DFT results

When O adatom on Ru(10-15) with a preadsorbed N,N′-dimethylacetamidinate coverage of 2.4 nm⁻² (1.69 nm² cell, Me-amd: N,N'-dimethylacetamidinate) is calculated with RPBE//rev-vdW-DF2 (remark: the same calculation in rev-vdW-DF2 missed its lab check on clean surfaces; the clean surface's cell may differ in width), the adsorption energy relative to that on the clean surface (positive = destabilized) is 0.75 eV.
When RhCl3 adsorbed on Rh(111) precovered with 7.9 NH per nm² (1.01 nm² cell) is calculated with optB88-vdW//rev-vdW-DF2 (remark: the same calculation in rev-vdW-DF2 missed its lab check on clean surfaces; an adsorbed state may be short-lived; it may split as it lands), the adsorption energy relative to that on the clean surface (positive = destabilized) is 1.03 eV.
When CH3CH2O on Ir(111) with 1.9 preadsorbed MeCp ligands per nm² (1.61 nm² cell) is calculated with optB88-vdW//rev-vdW-DF2 (remark: the same calculation in rev-vdW-DF2 missed its lab check on clean surfaces; the clean surface's cell may differ in width), the adsorption energy relative to that on the clean surface (positive = destabilized) is 0.02 eV.